Calculated properties

nitrogen vacancy near the Si4O5N2/Si(001) interface, site in the amorphous Si4O5N2 film, 0.1 Å off interface 2, CN = 3 (Si); HSE06 (remark: one site in one model; shallow levels aren't counted; the defect moves or rebonds away from this site; includes a wider rearrangement of the stack); thermodynamically stable charge state with the Fermi level at the Si valence band maximum 1 e; q at EF = E_CBM of Si -1 e
formation of the NH2⁻ fragment ion from gas-phase LaBr2(NH2)⁻ by neutral loss of LaBr2; ωB97M-V//ωB97X-D3(BJ) (remark: not checked against measurements); reaction energy for dissociation at 0 K 4.65 eV
a-InGaZnO4 (cooling rate 3 K/ps), O atom (bonded to 1 In, 1 Ga and 1 Zn; 3.63 Å from the defect) at interstitial H (charge -1; as H on metal; nearest metals Ga at 1.7 Å, Zn at 1.8 Å, Ga at 2.5 Å, In at 2.9 Å and In at 3.2 Å); r2SCAN (remark: not checked against measurements; a learned potential made the glass; usually not the lowest form at this charge; without the cell's charged background, about 0.2 eV higher per unit of positive charge; with the core hole its sign may differ); initial-state O 1s core-level binding energy shift relative to the O average in the defect-free film -0.41 eV; initial-state O 1s core-level shift (CLS) from the same atom's binding energy in the pristine structure -0.05 eV
formation of Ir* and F* from IrF* on the Ir(211) surface with O preadsorbed at an areal density of 11.0 nm⁻², simulation cell of 1.09 nm² in the surface plane; harmonic transition-state theory on RPBE//rev-vdW-DF2 (remark: the layer rearranges into a higher form than its reference, and a lower one may exist; the barrier may be too high, as the path starts above the reactants' lowest state; the search may have missed a lower arrangement of the layer); log10 of the forward rate constant in s⁻¹ at 200 °C 5.3; log10 of the forward rate constant in s⁻¹ at 300 °C 6.5; log10 of the forward rate constant in s⁻¹ at 400 °C 7.3
Σ11 (113)[1-10] symmetric tilt grain boundary in bcc Mo; PBEsol + Landauer transport (remark: the same calculation in r2SCAN missed its lab check); RA product 0.815 fΩ m²; 1 − T̄ (T̄ = mean electron transmission probability) 50.6 %; Landauer conductance per unit cross-sectional area 0.6213 ×10¹⁵ S/m²
clean (110) surface of RuAl, surface Ru atom (bonded to 6 Al and 4 Ru, and to Al of the adsorbate; level with the adsorbate-free surface's top heavy atom) beside intact adsorbed AlMe2(OiPr), adsorbate coverage of 1.00 per nm²; r2SCAN on r2SCAN+rVV10 geometries (remark: at best metastable, as a reacted form is lower); ground-state partial charge on Ru from Bader analysis -2.04 e; Ru Bader charge (core-hole state, incl. hole charge) -1.83 e
monoclinic hafnium oxide (P2_1/c), N–N complex (N_i–N_i), defect charge -1, local symmetry Ci; RPBE at r2SCAN's lattice; N-N bond distance at the defect site 1.167 Å
bare TiSi2 (C54) (001), reaction HfCl4 → HfCl3* + Cl* at a full inhibitor layer of acetylacetone (enol) (bound by Hacac → C5H7O2* + H*; 2.6 per nm²), supercell area 1.57 nm², p_gas = 10 Pa; transition-state theory on r2SCAN+rVV10 (remark: not checked against measurements; an unconfirmed saddle; other bonds change too; the inhibitors move aside, over an unknown barrier; the slab has a lower form; with estimated vibrations); Arrhenius activation energy of the reaction from the adsorbed state at 250 °C 0.97 eV; log₁₀ of the Arrhenius prefactor for the surface reaction starting from the adsorbed state, in s⁻¹, at 250 °C 13.1; decadic logarithm of the rate coefficient in s⁻¹ for reaction out of the adsorbed state at 250 °C 3.7; log10 of the backward rate constant (s⁻¹) at 250 °C 9.1; log₁₀ of the forward reaction rate per surface site (s⁻¹) at 250 °C, back reaction ignored -5.2
zinc blende Si0.5Ge0.5 (F-43m), B–vacancy complex (B_Si–V_Ge), ordered alloy, total magnetic moment 0 μB for q = -1 and 1 μB for q = -2; r2SCAN (remark: the same atoms are lower as another defect; the spin is unsure; the pair isn't bound at some charges; one charge would lose its carrier to a band; this method missed its lab check); charge-state transition level (-2/-1) referenced to the VBM 0.77 eV; charge-state transition level (-2/-1) under the CBM 0.00 eV
the aqueous cleavage of the Si-Si bond of Si(SiH3)2(OH)-SiH3 (a cluster model of silicon) by water (helped by F⁻), 3 further explicit waters, etchant at 1 mol/L, direct path with no adduct; ωB97M-V/C-PCM//B3LYP-D4 (remark: this method missed its lab check); relative Gibbs energy of the pre-reactive complex (25 °C, separated reactants as zero) 16.3 kJ mol⁻¹; relative Gibbs free energy of transition state 1 at 25 °C (Si–O bond making, Si–Si bond breaking and H transfer, separated reactants = 0) 75.6 kJ mol⁻¹; G(intermediate) − G(separated reactants) at 25 °C (bond broken, new group on the center) 59.5 kJ mol⁻¹; Gibbs free energy change from the isolated reactants to the second transition state (hydrogen transfer) at 25 °C 65.5 kJ mol⁻¹; free energy of the product complex with respect to the isolated reactants at 25 °C -75.1 kJ mol⁻¹
initially clean Si(100)-p(2×2) (asymmetric dimers) with 0.8 HF/nm² added, recoil ejection of F from the surface, momentum imparted along the outward normal to the topmost atom, F, held to the surface by 1 F-Si bond, 1.18 nm² surface cell at 0 K; RPBE on r2SCAN geometries (remark: the same calculation in r2SCAN missed its lab check on differences between elements' cohesive energies); unrelaxed removal energy of neutral F (all atoms fixed) 5.57 eV
Hf3Cu4Si4 (Immm), r2SCAN-relaxed structure, a < b < c; r2SCAN with spin–orbit coupling; Sharvin conductance per unit area through the (111) plane 0.403 ×10¹⁵ S/m²